First-principles data

Compound & Symmetry & Functional & Result \\
\hline
Na2NpPuCl8 & P2/m & r2SCAN+rVV10 & m*$_{h}$ (∥ [101]) 3.7 m₀ \\
C$_{13}$H$_{11}$N$_{3}$O$_{2}$Os & P$\bar{1}$ & r2SCAN+rVV10 & hole mass 23° off [111] 8.7 m₀; hole mass 14° off [1$\bar{1}$0] 12 m₀; hole mass 18° off [10$\bar{1}$] 26 m₀ \\
AgClO4·H2O & No. 61 & r2SCAN+rVV10 & m*$_{h}$,a 6.4 m₀; m$_{h}$* (∥ c) 7.4 m₀; hole effective mass along [010] 48 m₀ \\
C12H8CdN2O5 & P-1 & r2SCAN+rVV10 & hole effective mass at 6° from the normal to the bc plane 4.0 m₀; hole mass 6° off [011] 6.8 m₀; hole mass 7° off [01$\bar{1}$] 35 m₀ \\
PbMnCl$_{6}$ & C2/c & r2SCAN+U+rVV10 & hole mass 10° off [101] 2.4 m₀; hole effective mass along [010] 5.6 m₀; hole mass 15° off [10$\bar{1}$] 6.0 m₀ \\
La(H$_{2}$PO$_{2}$)$_{3}$ & P$\bar{1}$ & r2SCAN & effective mass of holes at 21° to the ac-plane normal 2.1 m₀; hole mass 7° off [101] 3.1 m₀; hole mass 12° off [11$\bar{1}$] 8.1 m₀ \\
Sr4Bi2S & Cmce & r2SCAN+rVV10 & hole effective mass along [010] 0.40 m₀; m*$_{h}$,a 1.3 m₀; m$_{h}$* (∥ c) 1.8 m₀ \\
MgCdSe$_{2}$ & R3m & r2SCAN+rVV10 & m$_{h}$ (∥ ab) 0.59 m₀; m$_{h}$* (∥ c) 4.1 m₀ \\
RbHSO$_{4}$ & P2$_{1}$/c & r2SCAN & effective hole mass along a direction tilted 9° from the c axis 17 m₀; hole effective mass along [010] 42 m₀ \\
La$_{3}$YSe$_{6}$ & Pnnm & r2SCAN+rVV10 & hole effective mass along [010] 0.29 m₀; m$_{h}$* (∥ c) 0.98 m₀; m*$_{h}$,a 1.0 m₀ \\
Ca$_{3}$SiN$_{3}$F & C2/c & r2SCAN & hole band mass in a direction inclined at 26° to [100] 2.1 m₀; hole mass 9° off [101] 6.7 m₀; hole effective mass along [010] 6.8 m₀ \\
BaCO$_{3}$ & C2/c & r2SCAN & hole mass 5° off [101] 2.5 m₀; hole effective mass along [010] 3.1 m₀; hole mass 17° off [10$\bar{1}$] 14 m₀ \\